Formula & Symmetry & Method & Result \\
\hline
orthorhombic NaCaNbS₄ & Pnma & r2SCAN+rVV10 & crystallographic density Dx 2.60 g/cc; signed distance to the hull of all other phases (positive above) 55 meV/atom; cohesive energy Ec 4.73 eV atom⁻¹ \\
HfTiRe2 & Fm-3m & PBE & crystallographic density Dx 15.15 g/cc; signed distance to the hull of all other phases (positive above) 49 meV/atom; cohesive energy Ec 7.14 eV atom⁻¹; total density of states (TDOS) at EF 0.72 per eV per atom \\
orthorhombic Y₃Os & Pnma & r2SCAN & crystallographic density Dx 7.06 g/cc; signed distance to the hull of all other phases (positive above) -20 meV/atom; cohesive energy Ec 5.36 eV atom⁻¹; total density of states (TDOS) at EF 0.70 per eV per atom \\
orthorhombic KSrPSe₃S & Pnma & r2SCAN+rVV10 & crystallographic density Dx 3.53 g/cc; signed distance to the hull of all other phases (positive above) 9 meV/atom; cohesive energy Ec 3.73 eV atom⁻¹ \\
Rb2Ni3S4 & Fmmm & r2SCAN & crystallographic density Dx 3.92 g/cc; signed distance to the hull of all other phases (positive above) -88 meV/atom; cohesive energy Ec 3.91 eV atom⁻¹ \\
cubic TiNi₃H₄ & Pm3̄m & r2SCAN & crystallographic density Dx 6.89 g/cc; signed distance to the hull of all other phases (positive above) 105 meV/atom; cohesive energy Ec 3.63 eV atom⁻¹; total density of states (TDOS) at EF 0.23 per eV per atom \\
Sr3SnTe4 & Pm-3m & r2SCAN+rVV10 & crystallographic density Dx 5.16 g/cc; signed distance to the hull of all other phases (positive above) 22 meV/atom; cohesive energy Ec 3.99 eV atom⁻¹ \\
Nb3Ga2 & P4/mbm & r2SCAN+rVV10 & crystallographic density Dx 8.36 g/cc; signed distance to the hull of all other phases (positive above) -35 meV/atom; cohesive energy Ec 5.74 eV atom⁻¹; total density of states (TDOS) at EF 0.36 per eV per atom \\